Calculated properties

r2SCAN+U gives orthorhombic Ca$_3$ZnCoO$_6$ in Cmcm, no. 63 a net spin moment of 0.00 Bohr magnetons per atom.

Experimentally, CoO (Fm-3m) has a density of 6.438 g/cm³ (298 K). r2SCAN+U predicts that orthorhombic CoO in Ama2, no. 40 has a volumetric mass density of 6.43 g/cm^3 and an energy relative to the most stable decomposition products of 148 meV per atom.

r2SCAN gives tetragonal Ta$_4$VB$_2$As in I4/mcm, no. 140 a net spin moment of 0.00 Bohr magnetons per atom.

r2SCAN+rVV10 gives a (102)-oriented surface of monoclinic AgMo$_2$AsS$_3$ in Pm, no. 6 (remark: perhaps lowered by a distortion) an E$_{surf}$ of 1.11 J m⁻².

r2SCAN predicts that the (100) surface of MgZnSe2 in Pna21 has an E$_{surf}$ of 0.43 J m⁻².

r2SCAN+rVV10 predicts that monoclinic Y$_3$RuSb$_6$ in P2$_1$/c, no. 14 has an E$_f$ of -0.84 eV atom⁻¹.

r2SCAN predicts that LiBe2AlP2Se in P63 has a modulus of rigidity (G) of 56 GPa and a Young's modulus of 136 GPa.

r2SCAN+U+rVV10 predicts that orthorhombic Mn$_2$WO$_7$ in Immm, no. 71 has a cell volume per atom of 11.0 Å³/atom.

r2SCAN predicts that Ru2NdO5 in Pbam, no. 55 (remark: 4f moments left out) has a net spin moment of 0.38 Bohr magnetons per atom.

r2SCAN gives triclinic Al$_{17}$O$_{21}$N$_3$ in P1, no. 1 a volumetric mass density of 3.70 g/cm^3, an energy relative to the most stable decomposition products of 52 meV per atom and a cohesive energy E$_c$ of 6.31 eV atom⁻¹.

r2SCAN+rVV10 predicts that trigonal BiSI in P3m1, no. 156 has a net spin moment of 0.00 Bohr magnetons per atom.

r2SCAN gives cubic FeRhPd$_6$ in Fm$\bar{3}$m, no. 225 a volumetric mass density of 11.35 g/cm^3, an energy relative to the most stable decomposition products of 64 meV per atom, a cohesive energy E$_c$ of 4.38 eV atom⁻¹ and a DOS at the Fermi level of 0.90 per eV per atom.

r2SCAN+rVV10 predicts that cubic Y$_3$SnB in Pm$\bar{3}$m, no. 221 has a cell volume per atom of 25.1 Å³/atom.

r2SCAN+U gives Zn7Mo6O24 in P-1 a calculated smallest valence-to-conduction band separation at the same k-point of 1.37 eV.

HSE06 gives Sc2RhO5 in Cc a cell volume per atom of 11.3 Å³/atom.

r2SCAN predicts that monoclinic MgZnBeO$_3$ in Cc, no. 9 has a volumetric mass density of 4.20 g/cm^3, an energy relative to the most stable decomposition products of 68 meV per atom and a cohesive energy E$_c$ of 5.04 eV atom⁻¹.

r2SCAN gives orthorhombic HfNbSi$_2$ in Pmma, no. 51 a calculated band gap of 0.00 eV.

r2SCAN+rVV10 predicts that Mn2Nb9S6 in P-62m has a calculated band gap of 0.00 eV.

r2SCAN gives BaIrTe3 in Pnma a net spin moment of 0.00 Bohr magnetons per atom.

r2SCAN gives tetragonal Sn$_2$Ge in P4$_2$/ncm, no. 138 an E$_f$ of 0.04 eV atom⁻¹.

r2SCAN gives CrFe3Ru4 in Pmm2 (no spin) a cell volume per atom of 11.9 Å³/atom.

derived from DFT (r2SCAN) predicts that tetragonal RbLu(NO$_3$)$_4$ in P$\bar{4}$2$_1$c, no. 114 (start: r²SCAN) has a band gap of the r2SCAN starting point for G0W0 of 4.30 eV.

r2SCAN gives triclinic InWO$_3$ in P$\bar{1}$, no. 2 an E$_f$ of -1.88 eV atom⁻¹.

r2SCAN+U predicts that RbCo5Ti5F36 in P-1 has a net spin moment of 0.00 Bohr magnetons per atom.